Computed values

1. C2F4 leaving H2FSi-CF2CF3: MP2 (PySCF) barrier 2.060 eV, reaction energy -0.012 eV